lithium scandium sulfide LiScS2 (P3m1), (0001)-plane biaxial strain: +1% | LDA | computed minimum direct band gap: 1.533 eV
gallium monosulfide (GaS), ultrathin sheet | PBEsol (remark: without LO-TO splitting) | highest-frequency Γ mode without LO–TO splitting: 370 cm-1
hafnium zirconium titanium nitride HfZrTiN3 (C2/m), (001)-plane biaxial strain: +1% | r²SCAN | lattice parameter a: 12.12 angstrom | lattice parameter b: 3.127 angstrom | lattice parameter c: 7.499 angstrom | mass per unit volume: 8.868 g/cc | nearest-neighbor distance averaged over all atoms: 2.191 angstrom | shortest Zr–neighbor distance in the first coordination shell: 2.251 angstrom
indium gallium sulfide InGaS2 (P-3m1) | r²SCAN | computed minimum direct band gap: 1.329 eV
NiAg (R-3m), +1.5% uniaxial strain along [0001] | PBE | mean atomic volume: 14.5 Å³ per atom
ZnSnO3 (R3c), -3.6% biaxial strain in the (0001) plane, other dimensions held | rev-vdW-DF2 | me*: 0.20 m₀
Sc2GaN3 (Cm), on the lattice of In2GaN3 | PBEsol | me*: 0.40 m₀
Sc2Pb2S5, sheet | LDA | CBM depth below vacuum: 5.87 eV
intermetallic FePtPdNi (Pmmm), (010)-plane biaxial strain: -0.75% | LAK | electronic DOS in a window of about ±0.2 eV centered on the Fermi energy: 0.537 states/eV per atom | Fermi-surface average of vF: 4.244 10⁵ m/s | spin polarization P close to the Fermi level: -62.97 % | max. atomic spin moment ms: 3.472 μB
palladium diselenide (PdSe2) (Pa-3) | optB86b-vdW | electronic DOS in a window of about ±0.4 eV centered on the Fermi energy: 0.584 states/eV per atom
Sn2HfSiO8 (Cmmm), (001)-plane biaxial strain: +1.5% | PBEsol | static k value: 18.8
ZnHgSTe (P3m1), at 6 gigapascals | WC | computed VBM–CBM gap: 0.00 eV
ZnCdSeTe (P3m1) | PBE (remark: without LO-TO splitting) | highest-frequency Γ mode without LO–TO splitting: 193 cm-1
Ta4BC (I422) | PET-OMAD-S (machine-learned potential) | bulk modulus B: 258 GPa
ScAlO3 (C2/m), -0.75% uniaxial strain along [100] | rigid-ion Morse (force field) | strain energy per atom: 0.382 meV atom⁻¹ | tension-positive uniaxial stress: -1.498 GPa
GeHf2O6 (C2) | MACE-MPA-0+D3(BJ) (machine-learned potential) | Voigt–Reuss–Hill shear modulus: 10.11 GPa | aggregate Young's modulus Y (VRH): 24.78 GPa | polycrystalline Poisson's ratio ν (Hill average): 0.226 | polycrystalline longitudinal sound velocity: 2.384 km/s | polycrystalline shear wave velocity: 1.419 km/s | θD from elastic constants: 174.3 K
indium gallium selenide In3GaSe4 (P3m1) | PET-OMat-S+D3(BJ) (machine-learned potential) | lowest optical-branch frequency at the BZ center (negative for an imaginary mode): 17.94 cm-1
rubidium copper manganese nitride RbCuMnN2 (P-4m2) | PBE | mass per unit volume: 4.604 g/cc | nearest-neighbor distance averaged over all atoms: 2.191 angstrom | lattice parameter a: 3.617 angstrom | lattice parameter c: 6.396 angstrom | average of the 4 shortest interatomic distances from the Mn site: 1.999 angstrom
GaAlPAs (Fmm2) | PET-OMat-S (machine-learned potential) | mean atomic volume: 22.2 Å³ per atom
copper manganese arsenide Cu7MnAs4 (P-42m), at 1 gigapascals | PBEsol | computed VBM–CBM gap: 0.00 eV
cadmium zinc sulfide CdZnS2 (P3m1), -0.75% uniaxial strain parallel to [1-100] | PBE (remark: without LO-TO splitting) | highest-frequency Γ mode without LO–TO splitting: 310 cm-1
In2PBr, ultrathin sheet | PBEsol | computed VBM–CBM gap: 0.18 eV
lead manganese titanium oxide PbMnTi2O6 (P4/mmm) | MACE-MPA-0 (machine-learned potential) | lowest optical-branch frequency at the BZ center (negative for an imaginary mode): -196.7 cm-1
AsVSe4 (P-6m2) | PBE+D3(BJ) | ΔHf: -0.25 eV atom⁻¹
Sn4SSeTe2 (P2/m), (001)-plane biaxial strain: +3% | PET-OMAD-S (machine-learned potential) | strain energy per atom: 8.640 meV atom⁻¹ | direction-averaged in-plane stress σip (positive for tension): 1.591 GPa
indium gallium antimonide InGa2Sb3 (P6_3mc) | HSE06+D3(BJ) (remark: doubtful: the step to a band edge, which was taken from another method's bands, may not hold here) | computed VBM–CBM gap: 0.00 eV
intermetallic FeCoNi2 (Pmmm), (001)-plane biaxial strain: -1% | PBEsol | electronic DOS in a window of about ±0.2 eV centered on the Fermi energy: 0.862 states/eV per atom | Fermi-surface average of vF: 2.809 10⁵ m/s | spin polarization P close to the Fermi level: -64.42 % | max. atomic spin moment ms: 2.598 μB | strain energy per atom: 3.507 meV atom⁻¹ | direction-averaged in-plane stress σip (positive for tension): -5.061 GPa
GeSiO4 (P21) | PBE | computed minimum direct band gap: 3.719 eV
niobia (Nb2O5) (Cmmm) | MACE-MPA-0 (machine-learned potential) (remark: without LO-TO splitting) | highest-frequency Γ mode without LO–TO splitting: 757 cm-1; vs experiment: Nb2O5 (H, P2/m): highest zone-centre phonon = 995 cm⁻¹ (298 K)
Ce2SbO2 (I4/mmm) | PBEsol | magnetization M: 0.20 μ_B/atom
scandium strontium tin oxide Sc2SrSnO6 (R3) | MACE-MPA-0 (machine-learned potential) | Voigt–Reuss–Hill shear modulus: 61.99 GPa | aggregate Young's modulus Y (VRH): 161.0 GPa | elastic stiffness constant C11: 245.9 GPa | elastic stiffness constant C12: 110.7 GPa | elastic stiffness constant C13: 79.34 GPa | elastic stiffness constant C33: 188.7 GPa
magnesium zinc selenide Mg3ZnSe4 (R-3m), [0001], [1-100] shear strain component = +6.75% | PBEsol | nearest-neighbor distance averaged over all atoms: 2.645 angstrom | shortest Zn–neighbor distance in the first coordination shell: 2.598 angstrom | maximum distance from Zn to its first-shell neighbors: 2.800 angstrom